## Ru (P63/mmc), in tension along [10-11], other stresses relaxed
r2SCAN results
shortest interatomic distance d(Ru–Ru) at the highest stress for pairs that were neighbours before straining: 2.57 Å
length of the longest original Ru–Ru bond at the stress maximum: 2.98 Å